Computed values

When the initial uptake of bis(ethylcyclopentadienyl)ruthenium after the inhibitor bis(dimethylamino)dimethylsilane (100 Pa; a layer with a one-molecule gap in each cell wherever it stays, which leaves SiOCH with none) on bare W(110) versus methylated amorphous SiO$_2$ (a model of SiOCH), with 2.8 Si-CH$_3$ and 1.4 OH per nm² (at 10 Pa precursor) is calculated with transition-state theory on rev-vdW-DF2//r2SCAN+rVV10 (no better than guessing on published processes) (remark: this method missed its lab check on sticking probabilities; first steps on ideal surfaces, not a film's selectivity; one patch of a glass that a learned potential made; the slab may have a lower form; this approach missed its lab check on selectivity; uptake on SiOCH may be too high; uptake on W(110) may be too high), the log10 of the uptake rate on W(110) over that on SiOCH (250 °C) is 17.8 and the log10 of the uptake rate on W(110) over that on SiOCH (350 °C) is 15.0.